Computed values

Formula; Symmetry; Case; Theory; Remark; Result
Mo₂SSe₃; #156; -; PBE+D3(BJ); -; "a-axis lattice constant 3.244 angstrom; lattice constant c 12.56 angstrom; density 6.685 g/cm^3; mean nearest-neighbour (NN) spacing 2.486 angstrom"
MgZnSSe; #156; -; GGA-PBE; -; hole conductivity effective mass (directional harmonic mean) 0.429 m_0
Zn₂Cd₂SeTe₃; #5; -; GGA-PBEsol; doubtful; "orientationally averaged electronic relative permittivity ε_r,∞ 9.092; n_∞ (orientational average) 3.015"
AgAlAs₂P₂; #5; under 1.5 GPa pressure; r²SCAN; -; theoretical band-gap energy 1.10 eV